Calculated properties

When a neutral In monovacancy in Li2InGaSe4 in I-4 (pure-element reservoirs, 40-atom supercell) is calculated with AM05 (remark: doubtful: it includes the strain energy of another functional's geometry), the formation energy E_f is 4.47 eV.